{"compound": "Mg(XeF2)2(BF4)2", "space_group": "Fdd2", "method": "r2SCAN+rVV10", "formation energy [eV per atom]": -2.38}
{"compound": "Li5Al10Nb3V2N20", "space_group": "P21/m", "method": "DFT-r2SCAN", "formation energy [eV per atom]": -1.27}